Computed values

Task: estimate the hybrid DFT (HSE06) result for the Nb-Ir-Co compound NbIrCo [#194] (+1.2% axial strain in the [11-20] direction).
Answer: lowest zone-centre optic mode frequency (negative when imaginary) 114.4 cm⁻¹